Computed values

| Formula | Symmetry | Case | Theory | Remark | Net spin on the atom (in its Voronoi cell) [electrons] | Net s spin on the atom (in its PAW sphere) [electrons] | Net p spin on the atom (in its PAW sphere) [electrons] |
|---|---|---|---|---|---|---|---|
| diamond cubic Si | Fd-3m | interstitial Y, charge +1, spin 1, about C3v symmetry, nucleus: Si with 4 Si at 2.35 to 2.36 Å, 5.99 Å from the atom with the most spin, mean of 3 alike | HSE06 | the ground state is unsure | 0.007 | 0.002 | 0.001 |